Computed values

KZnP (space group P-6m2), Hg substituting for Zn, 12.5% Hg
functional: HSE06
calculated widest gap near the Fermi level: 1.262 eV
calculated gap between filled and empty levels: 1.262 eV